Calculated properties

According to r2SCAN0, Cd₂Al₈As₇PS₂ (space group Pm, No. 6) (remark: doubtful: it includes the strain energy of another functional's geometry) has a formation energy referenced to the R3m phases of CdAl₄P₄S and CdAl₄As₄S of 1.290 meV/atom.
According to MS0, CdAl₄As₂P₂S (space group Pm, No. 6) (remark: doubtful: it includes the strain energy of another functional's geometry) has a formation energy referenced to the R3m phases of CdAl₄P₄S and CdAl₄As₄S of 5.629 meV/atom.